{"formula": "W2AuSe4", "sg": "Fd-3m", "xc": "PBEsol", "average volume per atom [Å³/atom]": 21.2}
{"formula": "rhombohedral K2CdSnI6", "sg": "R3, no. 146", "case": "+1% biaxial strain in the (0001) plane", "xc": "HSE06", "average volume per atom [Å³/atom]": 43.5}
{"formula": "trigonal ordered Ti0.8Zr0.2Se2", "sg": "P-3m1, no. 164", "xc": "r2SCAN+D3(BJ)", "average volume per atom [Å³/atom]": 22.5}
{"formula": "monoclinic HfNb2MoC4", "sg": "C2/m, no. 12", "case": "-1.5% uniaxial strain along [001]", "xc": "r2SCAN", "average volume per atom [Å³/atom]": 11.2}